Simulation summary

Calculations on Ni7Al (I4/mmm) (+1.5% biaxial strain in the (100) plane, other dimensions held) with MS-B86bl yield a magnetic moment per atom of 0.46 μB/atom. With r2SCAN meta-GGA, we obtain for Mg2SrS3 (P-3m1) a ρ_calc of 3.119 g/cc, an average distance from each atom to its closest neighbor of 2.697 angstrom, an a-axis length of 3.871 angstrom, a lattice constant c of 9.536 angstrom and a mean distance d_avg of the 6 nearest atoms from the Mg site of 2.659 angstrom. Calculations on RbTlGe2Cl6 (R3) with PET-OMAD-S (machine-learned potential) yield a V/N of 28.7 Å3/atom. With HSE06 hybrid DFT, we obtain for AlN (R3m) a computed bandgap energy of 5.10 eV. As measured, AlN (hexagonal, P63mc) has a band gap of 6.0 eV. Calculations on SrHfV2O8 (C2/m) (-0.75% [001] uniaxial strain) with PET-OMat-S (machine-learned potential) yield a V/N of 16.0 Å3/atom. With HISS, we obtain for WCo (Pmma) a computed bandgap energy of 0.00 eV. Calculations on ZnAlAsSe (R3m) with MVS yield an orientationally averaged effective hole mass (harmonic average) of 0.336 mₑ. Calculations on SrCdAsI (R-3m) (-1% biaxial strain in the (0001) plane) with HSE06+D3(BJ) (remark: without LO-TO splitting) yield a highest-frequency Γ mode without LO–TO splitting of 195 cm^-1.